When the self-trapped-hole peroxide state (q = +2) in a-In-Ga-Zn-O with In:Ga:Zn = 2:1:3 (on atoms within a few Å of an O site at the top of the valence band, originally bonded to Zn at 1.93 Å, Zn at 1.95 Å, Zn at 2.00 Å, In at 2.52 Å, Fermi level at the conduction band minimum, against the perfect film) is calculated with HISS (remark: a learned potential made the glass; not checked against measurements, and a related check on crystals missed; one site in one model), the formation energy (charge +2) is 3.63 eV.
We ran rev-vdW-DF2 on tmm adsorbed on Ru(10-11) (tmm: trimethylenemethane) (remark: this method missed its lab check) and found that its formation energy (against CH4(g) and H2(g)) is 2.02 eV.
We ran RPBE//rev-vdW-DF2 on SiH₃SiH₂* on Si-terminated t-WSi₂(112) (remark: the same calculation in rev-vdW-DF2 missed its lab check) and found that its formation energy (against SiH4(g) and H2(g)) is -0.41 eV.
When interstitial O in non-crystalline In-Ga oxide of metal ratio In:Ga = 3:1 (at a site where it rests at charge 0 as a peroxide ion, with O bonded to Ga at 2.07 Å, In at 2.25 Å, In at 2.61 Å, and O bonded to In at 2.05 Å, In at 2.19 Å, Fermi level at the conduction band minimum, against ½O2) is calculated with HSE06 (remark: a learned potential made the glass; not checked against measurements, and a related check on crystals missed; one site in one model), the formation energy (charge 0) is 1.04 eV and the formation energy (charge -2) is 0.05 eV.